## Y4GeS3 [R-3m]
PBEsol results
relative surplus of electronic states immediately below the Fermi energy over those immediately above: -0.70 %
min(DOS just below E_F, DOS just above E_F): 0.39 per eV per atom

## intermetallic Ta2AuAl3 [P6_3/mmc]
r²SCAN results
relative surplus of electronic states immediately below the Fermi energy over those immediately above: 38.8 %
min(DOS just below E_F, DOS just above E_F): 0.15 per eV per atom